Calculated properties

Crystal, Space group, Theory, Result, expt.
Li3Pd3InGa2Ge3, Pbam, r²SCAN, average volume per atom 16.2 Å^3/atom, -
Ir5Zn2AlB2, "P4/mbm, no. 127", "a learned potential, quasi-harmonic to first order, on a structure that the potential relaxed and DFT didn't", "αc (300 K, MLIP) 6.8 ppm/°C", -
Na2Ba2UO2S4, "P-1, no. 2", r²SCAN, ε∞ 4.77, -
VO2(ClO2), P21, r2SCAN+rVV10, ρ_calc 3.12 g cm⁻³; energy above the convex hull of competing phases 173 meV/atom; cohesive energy 4.28 eV atom⁻¹, -
CeNi4Ga, "Cmmm, no. 65", r²SCAN, calculated energy band gap 0.00 eV, -
defect chalcopyrite ZnIn2Se4, -, HSE06, calculated energy band gap 1.95 eV, "band gap = 1.82 eV (defect chalcopyrite, photoelectric)"
Ba3Hf3Ge2S11, "P-1, no. 2", r2SCAN+rVV10, "calculated smallest direct band-gap energy Eg,dir 1.55 eV", -
Ni2AlSi3, "Pn-3m, no. 224", r²SCAN, calculated energy band gap 0.00 eV, -
PtSbS, "P2_13, no. 198", r²SCAN, solar-weighted absorptance of a planar surface 53 %; visible light transmittance of a film 200 nm thick 0.0 %, -
Ag2TlSb, "P-6m2, no. 187", r²SCAN, ΔHf 0.09 eV atom⁻¹, -
Y2TcRu2Al, "C2/m, no. 12", PBEsol, average volume per atom 17.6 Å^3/atom, -
Pr2MgAg3Au4, R-3m, "a learned potential, at 300 K with vibrations, on a structure that the potential relaxed and DFT didn't", volume at room temperature from a machine-learned potential including vibrational effects 20.97 Å^3/atom, -
Ho5Ru2Cu3, "R-3m, no. 166", "PBEsol, quasi-harmonic to first order", direction-averaged linear CTE at room temperature from PBEsol 10.8 ppm/°C; average linear thermal expansion coefficient from 300 to 1000 K calculated with PBEsol 11.1 ppm/°C; PBEsol Grüneisen parameter γ at room temperature 1.51; PBEsol temperature derivative of pressure at constant volume at room temperature 3.25 MPa/K, -
NiRuP4, "P2_1, no. 4", r²SCAN, calculated energy band gap 0.22 eV, -
LiCl3, "Pnma, no. 62", r2SCAN+rVV10, ΔHf -1.10 eV atom⁻¹, -
CsPdTlAs2, "Imma, no. 74", r²SCAN, ρ_calc 5.68 g cm⁻³; energy above the convex hull of competing phases 108 meV/atom; cohesive energy 2.86 eV atom⁻¹, -